Within r²SCAN+rVV10, monoclinic BaAlSbSe4 (P21/m) is found to have a formation energy from the elements of -1.13 eV atom⁻¹.
tetragonal NaInTe2 (I4/mcm) was studied in r²SCAN+rVV10, where its formation energy from the elements equals -0.73 eV atom⁻¹.